First-principles data

Q: What does HSE give for Sb incorporated on the Te sublattice (SbTe) (next to 1 Ga and 2 In) in a sheet of In₂Ga₄Te₃S₃ (16.7% Sb) (remark: doubtful)?
A: The cell spin magnetic moment is 0.000 μ_B and the maximum local spin moment is 0.000 μ_B.

Task: estimate the r2SCAN-L result for a neutral Mg-on-Zr antisite defect (MgZr) (next to 4 Hf and 8 Zr) in tetragonal MgHfZr₆ (P4/mmm, tetragonal) (32-atom cell, from the pure elements) (remark: doubtful: it includes the strain energy of another functional's geometry).
Answer: defect formation enthalpy ΔH_f 0.2 eV